PET-OMAD-S+D3(BJ) (machine-learned potential) predicts that Sr4S3O (Pm-3m) has a volume of 24 Å³ per atom.